When PdGeBi in C2/m is calculated with r2SCAN+rVV10, the formation energy per atom is -0.17 eV/atom.
When Mg2Au3Al(130) surface in No. 65 (a half-occupied layer of Au termination above Au and Mg2Al) is calculated with r²SCAN, the perpendicular relaxation of the outermost gold atoms away from the slab's central plane is -0.32 Å.
When olivine-type NaYGeO4(010) surface (a half-occupied layer of Na termination above O, from the bulk band edges) is calculated with r²SCAN, the electron affinity (EA) is 2.02 eV.
We ran HSE06 on MoCl3 in C2/m and found that its calculated monolayer band gap is 3.73 eV.
We ran r2SCAN+rVV10 with HSE06 band edges on S vacancy in Cd5SeS4 in R3m (site 3a at 0 0 0.25) (remark: further charges may be stable) and found that its ε(2+/0) − E_v is 0.80 eV and its E_c − ε(2+/0) is 0.91 eV.
We ran r²SCAN on Ca on Zr's site next to Si on Zr's site in monoclinic ZrO2 in P21/c and found that its binding energy for Ca_Zr (q = -2) + Si_Zr (q = 0) → (Ca_Zr-Si_Zr) (q = -2) (> 0 is attractive) is 0.63 eV.
When a missing Y atom in LaY7O12 in No. 15 (on the 4e position, fractional coordinates 0, 0.72, 0.25) is calculated with r2SCAN with HSE06 band edges (remark: further charges may be stable), the E_ZPL (electron capture, initial charge -2) is 3.75 eV, the Franck–Condon shift for electron capture at charge -2 is 1.21 eV, the average vibrational quantum for electron capture by a centre of charge -2 is 46 meV, the S (Huang–Rhys, lower bound) for e⁻ capture at q = -2 is 26.2, the classical barrier for nonradiative electron capture in the -2 charge state is 1.33 eV and the luminescence band maximum for radiative capture of an electron by the defect with charge -2 is 2.54 eV.
We ran r2SCAN+U on a random alloy of LuCr0.25V0.75O3 in No. 62 and found that its enthalpy of mixing is 1.6 meV per atom, its Ω (regular solution model) is 0.044 eV per shared site, its net magnetic spin moment μ_spin is 0.45 μB/atom, its density ρ is 8.37 g/cm³ and its unit-cell volume increase over the Vegard value is 0.0 %.
When a (100)-oriented surface of dipotassium dimolybdate (K2Mo2O7) in No. 2 (O termination above O) is calculated with r²SCAN, the perpendicular relaxation of the outermost oxygen atoms away from the slab's central plane is -0.02 Å.
When B20 cobalt monosilicide(110) surface in No. 198 (Si termination above CoSi) is calculated with r²SCAN, the surface energy is 2.17 J/m².
When Mg substituting for Y in CaY2O4 in No. 63 is calculated with r2SCAN with HSE06 band edges, the ε(0/−) − E_v is 1.16 eV and the E_c − ε(0/−) is 3.56 eV.
We ran r2SCAN with HSE06 band edges on Ru vacancy in RuPS in P21/c (remark: further charges may be stable) and found that its ε(+/0) − E_v is 0.67 eV, its E_c − ε(+/0) is 0.56 eV, its ε(0/−) − E_v is 0.88 eV, its E_c − ε(0/−) is 0.35 eV, its ε(−/2−) − E_v is 1.11 eV and its E_c − ε(−/2−) is 0.12 eV.
When RhGeTe3 in No. 148 is calculated with r2SCAN+rVV10 with HSE06 band edges, the p-type pinning level above the valence band edge is 0.26 eV and the depth of the n-type pinning level below E_C is -0.01 eV.
When a neutral missing H atom in Rb3MgH5 in No. 140 (Wyckoff 4c, x = 0, y = 0, z = 0, hydrogen-rich) is calculated with r²SCAN, the unrelaxed defect formation energy is 1.11 eV and the variation of the total magnetic moment is 1 Bohr magnetons.
When Tl2HfI5Cl in I4mm is calculated with r2SCAN+rVV10, the closest Hf–Cl contact distance is 2.39 Å, the closest Hf–I contact distance is 2.80 Å and the closest Tl–I contact distance is 3.69 Å.
When Re on W's site in WMoS4 in Amm2 is calculated with r2SCAN+rVV10 with HSE06 band edges, the unpaired electron count at charge +1 is 0.00, the unpaired electron count at charge 0 is 1 and the unpaired electron count at charge -1 is 0.00.
When Ta2W2O11 in No. 166 is calculated with r2SCAN+rVV10, the convex hull distance ΔE_hull is 58 meV per atom, the E_coh per atom is 6.97 eV/atom, the density ρ is 6.55 g/cm³ and the E_form (SOC) is -2.638 eV/atom.
When 2H-tungsten(IV) selenide(0001) surface (Se termination above W, from the bulk band edges) is calculated with r2SCAN+rVV10, the electron affinity (EA) is 3.91 eV. When WSe2 (P63/mmc) is measured, the electron affinity is 4 eV (n-type).
When a neutral missing Co atom in melilite-type Ba2CoSi2O7 (cobalt chemical potential at its upper limit) is calculated with r2SCAN+U, the variation of the total magnetic moment is 5 Bohr magnetons.
When the (110) surface of Ag2FeF6 in C2/m (ending in Ag over 2 F) is calculated with r²SCAN, the WF is 6.32 eV.
When a random alloy of Al0.125B0.875N in No. 194 is calculated with r2SCAN+rVV10 (remark: The cell didn't keep the structure that is given, since its atoms moved up to 1.1 Å from their sites, so its values are those of a distorted form), the volume is 9.3 Å³ per atom.
We ran HSE06 on the (100) surface of Ba2CoO4 in Pnma (ending in O (out of BaO) over Ba (out of BaO) and Ba, from the bulk band edges) and found that its ionization potential (IP) is 4.74 eV.
When the (110) surface of CrCl2 in Pnnm (ending in Cl over Cl and 2 Cr) is calculated with r2SCAN+U, the mean in-plane tensile surface stress is 0.1 N/m.
We ran HSE06 on Ti on Ta's site in Y3TaO7 in C2221 and found that its ε(+/−) − E_v is 1.02 eV, its E_c − ε(+/−) is 4.13 eV, its ε(−/2−) − E_v is 4.00 eV and its E_c − ε(−/2−) is 1.14 eV.